Simulation summary

orthorhombic Ba2PdCd (space group #38) by r2SCAN → energy of formation -0.4 eV per atom
orthorhombic SbSBr (space group #62) by r2SCAN → electronic permittivity by r2SCAN 7.53
cubic CaIrZnH6 (space group #216) by r2SCAN → net moment 0.1 μB per atom
monoclinic K2Lu2HfO6 (space group #12), gap: HSE06, wavelength: 589, thickness: 500 by r²SCAN+rVV10 with independent particles and HSE06's gap → electronic permittivity by independent particles 3.24